When orthorhombic MoWTa (Fmm2) is calculated with r2SCAN+rVV10, the net spin moment is 0.0 μ_B/atom. When tetragonal Zn4Th2Sb3N2 (I4/mmm) is calculated with r2SCAN meta-GGA, the net spin moment is 0.0 μ_B/atom. We ran r2SCAN meta-GGA on cubic RhOF (P213) and found that its net spin moment is 0.0 μ_B/atom. When BaSeS (Cc) is calculated with r2SCAN+rVV10, the net spin moment is 0.0 μ_B/atom. When rhombohedral FeMnSr2O6 (R3m) is calculated with r2SCAN+U, the net spin moment is 0.4 μ_B/atom. We ran DFT (PBE) on tetragonal CoSc2 (I4/mcm) and found that its net spin moment is 0.0 μ_B/atom. We ran r2SCAN meta-GGA on monoclinic BeZn2K2O4 (Cc) and found that its net spin moment is 0.0 μ_B/atom. When orthorhombic CuSe2 (Pnnm) is calculated with DFT (PBE), the net spin moment is 0.0 μ_B/atom.